LAK predicts that Ge2 Pb3 Si2 Sn1 in #5 (remark: doubtful: it includes the strain energy of another functional's geometry) has a formation energy referenced to the I212121 phases of Sn$_2$GeSi and Pb$_2$GeSi of 0.080 meV/atom.